[DFT-r2SCAN] Pa2AlC2 (Pnma, no. 62): rigidity modulus = 60 GPa, Young's modulus (Y) = 159 GPa
[DFT-r2SCAN] Co3NiPt5 (Cmcm, no. 63): rigidity modulus = 101 GPa, Young's modulus (Y) = 265 GPa
[DFT-r2SCAN] Sc2Mn3Fe (Cmcm, no. 63): rigidity modulus = 60 GPa, Young's modulus (Y) = 142 GPa
[r2SCAN+rVV10] Ni(SH)Br (Pmn21, no. 31): rigidity modulus = 33 GPa, Young's modulus (Y) = 83 GPa
[DFT-r2SCAN] K2CuMn2(SH)S3 (Cm): rigidity modulus = 11 GPa, Young's modulus (Y) = 29 GPa
[DFT-r2SCAN] cobalt monosilicide (CoSi) (C2/m, no. 12): rigidity modulus = 118 GPa, Young's modulus (Y) = 299 GPa
[DFT-r2SCAN] CdCr2SeS3 (Imm2, no. 44): rigidity modulus = 33 GPa, Young's modulus (Y) = 87 GPa
[DFT-r2SCAN] NbBeB (P-6m2, no. 187): rigidity modulus = 220 GPa, Young's modulus (Y) = 503 GPa